First-principles data

crystal & system & method & QTAIM (Bader) charge of the reacting Ti atom at the transition state [e] & QTAIM (Bader) charge of the reacting N atom at the transition state [e] & QTAIM (Bader) charge of the reacting B atom at the transition state [e] & QTAIM (Bader) charge of the reacting Cl atom at the transition state [e] \\
\hline
pristine TiN(100) surface & reaction BCl3 → BCl2* + Cl* (dissociative adsorption), 1.16 nm² cell & r2SCAN+rVV10 & 1.89 & -2.15 & 2.07 & -0.67 \\